Simulation summary

Sr3Ru2O7 in Ccce, Fe substituting for Ru, 1 in 8 | DFT-PBEsol | density of states within about 0.4 eV of the Fermi energy 0.407 states/eV per atom | spin polarization near the Fermi level -6.88 % | total magnetization of the cell 18.19 Bohr magnetons | maximum local spin moment 3.445 Bohr magnetons
Cr4SbSe8 in R-3m, S_Se (3-fold site), 1 out of 16 | DFT-PBEsol | density of states within about 0.4 eV of the Fermi energy 0.446 states/eV per atom | spin polarization near the Fermi level 88.32 % | total magnetization of the cell 22.07 Bohr magnetons | maximum local spin moment 3.018 Bohr magnetons
rhombohedral perovskite LaCuO3, Mg_La, Mg doping level: 12.5% | DFT-HSE06 (remark: doubtful) | density of states within about 0.4 eV of the Fermi energy 0.163 states/eV per atom
Fe2CoAl4 in I4/mmm, neutral V_Fe, periodic cell with 28 atoms | r2SCAN+rVV10 (remark: doubtful: the average over energy may be far from the value at the Fermi level itself, and can even change the other way) | density of states within about 0.4 eV of the Fermi energy 0.675 states/eV per atom
BaPt2Al2 in I4/mmm, Pd_Pt, Pd doping level: 25% | DFT-PBEsol | density of states within about 0.4 eV of the Fermi energy 0.519 states/eV per atom
TaCo2 in Fd-3m | vdW-DF-C09 | density of states within about 0.4 eV of the Fermi energy 1.407 states/eV per atom | spin polarization near the Fermi level -8.36 % | maximum local spin moment 0.261 Bohr magnetons
A15 Cr3Ge, Pd_Ge, Pd doping level: 12.5% | LAK | density of states within about 0.4 eV of the Fermi energy 0.770 states/eV per atom
ZrTi2N in Cmmm | GAM | density of states within about 0.4 eV of the Fermi energy 0.593 states/eV per atom
Ir4Cu3O12 in Im-3 | DFT-PBEsol | density of states within about 0.4 eV of the Fermi energy 0.775 states/eV per atom
MgNi4P2 in P42/mnm, neutral P-on-Ni antisite, 28-atom cell | DFT-HSE06 | density of states within about 0.4 eV of the Fermi energy 0.350 states/eV per atom
HfCrCo in Amm2 | HSE12s (remark: doubtful: it relaxed to a cell whose proportions differ from the given one's by over 8%) | density of states within about 0.4 eV of the Fermi energy 0.561 states/eV per atom
MgTiIrRh in F-43m, Ag_Rh, 1 out of 8 | DFT-HSE06 | density of states within about 0.4 eV of the Fermi energy 0.220 states/eV per atom
LaNiAgSi2 in P4/nmm, neutral V_Ag, periodic cell with 30 atoms | DFT-r2SCAN | density of states within about 0.4 eV of the Fermi energy 0.399 states/eV per atom
ScTi5N6 in C2/m, neutral V_N (site 1 of 2), periodic cell with 36 atoms | DFT (LDA) | density of states within about 0.4 eV of the Fermi energy 0.398 states/eV per atom
Mn2Pd6Sn in P-1, Mo_Mn, 1 out of 8 | DFT-r2SCAN | density of states within about 0.4 eV of the Fermi energy 0.472 states/eV per atom | spin polarization near the Fermi level -0.17 % | total magnetization of the cell 3.449 Bohr magnetons | maximum local spin moment 4.090 Bohr magnetons
Pd2In3 in P-3m1, Y_Pd, Y doping level: 16.7% | DFT-PBEsol | density of states within about 0.4 eV of the Fermi energy 0.407 states/eV per atom
Mo3Ir in Pm-3n, Ti_Mo, 1 out of 24 | optB88-vdW | density of states within about 0.4 eV of the Fermi energy 1.082 states/eV per atom
Co2HfSi2 in I4/mmm, Au_Si, 1 out of 10 | OFR2 | density of states within about 0.4 eV of the Fermi energy 0.569 states/eV per atom
CoNi2CuAl4 in P4mm, neutral V_Ni (site 2 of 2), periodic cell with 32 atoms | DFT-PBEsol | density of states within about 0.4 eV of the Fermi energy 0.378 states/eV per atom | spin polarization near the Fermi level 4.63 % | total magnetization of the cell 1.741 Bohr magnetons | maximum local spin moment 0.466 Bohr magnetons
TiMnSb in Pnma | DFT-PBEsol | density of states within about 0.4 eV of the Fermi energy 0.666 states/eV per atom | spin polarization near the Fermi level -23.14 % | maximum local spin moment 2.373 Bohr magnetons
half-Heusler MgNiSb, Cd_Mg, 1 out of 8 | BLYP | density of states within about 0.4 eV of the Fermi energy 0.490 states/eV per atom
HfNi2Si3 in C2/m, neutral C_i, periodic cell with 48 atoms | vdW-DF3-opt2 | density of states within about 0.4 eV of the Fermi energy 0.340 states/eV per atom
Ta2WMoN4 in P3m1, neutral W_Ta (site 2 of 2), periodic cell with 32 atoms | DFT (LDA) (remark: doubtful: the cells may differ in a second way, such as a distortion that only some of them made, so their differences needn't come from the stated change) | density of states within about 0.4 eV of the Fermi energy 0.297 states/eV per atom
MnIn2SnO6 in R-3, neutral V_In, periodic cell with 30 atoms | DFT-HSE06 (remark: not the ground state) | density of states within about 0.4 eV of the Fermi energy 0.000 states/eV per atom | total magnetization of the cell 12 Bohr magnetons | maximum local spin moment 4.521 Bohr magnetons